{"formula": "dissociation of adsorbed Ti(CH₃)Cl₃ into adsorbed TiCl₃ and CH₃ on the Si-terminated C54 TiSi₂(111) surface", "xc": "rev-vdW-DF2", "remark": "the surface itself rearranges", "Ti-C separation at the saddle point for the dissociating bond [angstrom]": 3.06, "ν‡ (magnitude of the imaginary frequency, fixed slab) [1/cm]": 98, "net atomic Bader charges summed over the adsorbate in the transition state [e]": -0.97, "change in forward activation energy on including zero-point energy [eV]": -0.01}